the reaction of adsorbed cyclo[C(CH3)CH(O)CHCHCH] with adsorbed O to adsorbed cyclo[C(CH3)CH(O)CHCCH] and OH on Ir(100) was studied in optB88-vdW//rev-vdW-DF2 (remark: the same calculation in rev-vdW-DF2 missed its lab check; the barrier may be too low, as DFT didn't follow the whole path), where its transition-state energy relative to the separately adsorbed reactants equals 1.28 eV.